Computed values

* free-standing (011) slab of polar orthorhombic (Pca21) ZrO₂ with 8 cation layers, bare surfaces, in-plane lattice vectors optimized, as-cleaved areas, polar c-axis, faces assigned from the as-cleaved polarization: r2SCAN+rVV10 (remark: not checked against measurements; the film left that phase as it relaxed, and what it became depends on the search) average bond length in cation layer 7 from the positive polar surface 2.145 Å, average bond length in cation layer 8 from the positive polar surface 2.116 Å
* vacuum-separated Hf₀.₅Zr₀.₅O₂ (1̄11) slab containing 10 cation layers and constructed from the monoclinic structure (space group P21/c), Hf planes alternating with Zr planes, no capping or adsorbates: r2SCAN+rVV10 (remark: not checked against measurements) ⟨d_bond⟩ in cation layer 7 from the higher-E_vac face 2.134 Å, ⟨d_bond⟩ in cation layer 8 from the higher-E_vac face 2.133 Å, ⟨d_bond⟩ in cation layer 9 from the higher-E_vac face 2.134 Å, ⟨d_bond⟩ in cation layer 10 from the higher-E_vac face 2.114 Å